amorphous indium-zinc oxide (1:3 In:Zn), O atom (bonded to 2 In and 2 Zn at 1.99 to 2.19 Å), defect-free, melt-quenched sample 4 by LAK on r2SCAN geometries (remark: such values missed their lab check; a learned potential made the glass) -> quadrupole coupling C_Q of ¹⁷O 1.47 MHz
Si(nPr)Cl3 adsorbed on amorphous Si2N2O with 1.7 NH2, 3.4 OH and 3.4 NH per nm², coverage 0.85 × 10¹⁴ cm⁻², molecular state by r2SCAN+rVV10 (remark: one small patch, and a learned potential made the glass; the surface is metastable, as it has a lower form) -> net Bader charge on the adsorbate 0.01 e, vacuum level shift on adsorption 0.09 eV
the gas-phase reaction InMe2 → InMe + Me by a collision-limit estimate on ωB97M(2)//PBE0-D3(BJ) (remark: not checked against measurements) -> log10 of an upper bound on the high-pressure rate constant in s⁻¹ (200 °C) 3.9, log10 of an upper bound on the high-pressure rate constant in s⁻¹ (300 °C) 6.1, log10 of an upper bound on the high-pressure rate constant in s⁻¹ (400 °C) 7.6
hydrogenated a-C containing 36 atom % H (C$_{96}$H$_{54}$ supercell), reaction C=C + H2O → C(OH)-CH of one molecule with one C=C bond, averaged over 3 representative bonds by rev-vdW-DF2 on r2SCAN+rVV10 geometries (remark: the same calculation in r2SCAN+rVV10 missed its lab check on reaction energies; the glass is a bond-switching model) -> reaction energy (from the free gas and the empty glass, negative if favourable) 0.67 eV
RuAl (space group Pm$\bar{3}$m), titanium-on-aluminum substitution (Ti$_{\mathrm{Al}}$) by LAK + defect scattering theory (remark: not checked against measurements) -> residual resistivity in the dilute limit 2.99 μΩ cm per at.%
amorphous gallium-zinc oxide (2:1 Ga:Zn), Ga atom (bonded to 5 O; 3.36 Å from the defect) at interstitial H (charge +1; as a hydroxyl; nearest metals Ga at 2.4 Å, Zn at 2.5 Å, Zn at 2.5 Å, Ga at 2.7 Å and Ga at 2.8 Å) by LAK on r2SCAN geometries (remark: such values missed their lab check; a learned potential made the glass) -> quadrupole coupling C_Q of ⁷¹Ga -7.0 MHz
the reaction Ru(acac)3* → Ru(CH3C(O)CHC(CH2)O)(acac)2* + H* on Ru(10-15), acac: acetylacetonate by optB88-vdW//rev-vdW-DF2 (remark: the same calculation in rev-vdW-DF2 missed its lab check) -> activation barrier from the adsorbed reactant 0.56 eV, energy of the transition state relative to the gas-phase reactant -5.07 eV
InGaZnO$_4$ (space group P2/m), complex formed by a tungsten-on-indium substitution and the indium vacancy (W$_{\mathrm{In}}$–V$_{\mathrm{In}}$), Ga and Zn ordered in rows, charge +2, spin 1, on the In site with 6 O at a mean 2.19 Å and the In site with 6 O at a mean 2.19 Å, about C2 symmetry, nucleus: Zn with 5 O at 1.95 to 2.18 Å, 2.04 Å from the atom with the most spin, mean of 2 alike by PBEsol on HSE06 geometries -> quadrupole coupling eQVzz/h of ⁶⁷Zn 13.2 MHz, net spin on the atom (in its Voronoi cell) 0.053 electrons